First-principles data

Task: estimate the PBEsol result for rhombohedral ordered Ge0.6Si0.4 in R-3m, no. 166 (-1.2% biaxial strain in the (0001) plane).
Answer: E(ε) − E(0) 3.902 meV per atom and average in-plane stress (tensile positive) -2.368 GPa

Q: What does PBEsol give for orthorhombic BaAg2TiSe4 in I222, no. 23 (-1% biaxial strain in the (010) plane)?
A: The E(ε) − E(0) is 0.865 meV per atom and the average in-plane stress (tensile positive) is -0.504 GPa.

Q: What does rigid-ion Morse (force field) give for tetragonal SrSnO3 in P4/mbm, no. 127 (+1.6% biaxial strain in the (001) plane, other dimensions held)?
A: The E(ε) − E(0) is 6.844 meV per atom and the average in-plane stress (tensile positive) is 4.906 GPa.

Task: estimate the PBEsol result for Ga2Al4PAs5 in P3m1 (+3.6% shear strain between [0001] and [1-100]).
Answer: E(ε) − E(0) 2.966 meV per atom and shearing stress 1.175 GPa